Simulation summary

Calculations on the C vacancy near the interface of a SiO₂ layer on 4H-SiC(11̄00) (on the 4H-SiC side, 2.0 Å from interface 1, site with 4 Si nearest neighbors) with DFT-HSE06 (remark: one site in one model; the defect moves or rebonds away from this site; includes a wider rearrangement of the stack; this method missed its lab check; includes rebonding) yield a vertical transition level for charge +2 to +1 above the VBM of 4H-SiC of 2.13 eV, a reorganisation energy released in charge state +1 after vertical charge transition from +2 of 0.60 eV, a vertical transition level for charge +1 to +2 above the VBM of 4H-SiC of 0.76 eV, a reorganisation energy released in charge state +2 after vertical charge transition from +1 of 0.77 eV and a total mass-weighted displacement, +2/+1 of 14.0 amu^½ Å.